Formula, Case, Method, Remark, Result
zinc blende aluminium antimonide, "Sb vacancy, q = +1, defect density 1×10²⁰ cm⁻³, RTA at 300 K, without phonon-carrier scattering", PBEsol (partly with r2SCAN force constants) + T-matrix and Boltzmann transport, "the same calculation in r2SCAN missed its lab check on dopants that give free carriers; the defect's scattering is probably a little low; a lower structure may have been missed; this charge state may not be the stable one; rough, as an atom is too loosely held to be harmonic", frequency below which phonons carry 50% of the heat 0.69 THz; cutoff phonon mean free path for 50% accumulation of κ_lat 460 nm
H2* → 2 H* on Me-amd-precovered Ir(111) (2.5 Me-amd nm⁻²), "1.61 nm² cell, Me-amd: N,N'-dimethylacetamidinate", RPBE//rev-vdW-DF2, not checked against measurements, ΔrE for separately adsorbed species -0.62 eV
4H-carborundum, "S substituting for C paired with As substituting for Si, lowest-energy structure taken separately for each charge", DD-r2SCAN, the pair may not be bound; its two charges lie on unlike sites or axes; not checked against measurements, "trap level Et − Ev (3+/2+) 1.42 eV; dε(+3/+2)/dP, referenced to the VBM 10 meV/GPa; d(EC − ET)/dp, +3/+2 level -7 meV/GPa"
amorphous SiOCN with 11% H (modelled as Si40O40N18C10H14), "reaction Si-C + HBr → Si-Br + H-C of one molecule with one Si-C bond, at one 1.88 Å bond picked as typical, with the attacked Si bonded to 2 O, 1 N and 1 C, and the leaving C to 2 H and 2 Si at angles of 106°, 106° and 129° to the bond", r2SCAN on r2SCAN+rVV10 geometries, "barely checked against measurements; the glass is a bond-switching model; probably about 0.2 eV too low, to judge by coupled cluster on molecules", relative TS energy ΔETS (w.r.t. the gas-phase reactant and guest-free glass) 1.99 eV; ΔE‡ relative to the molecule's lowest minimum beside the bond 2.22 eV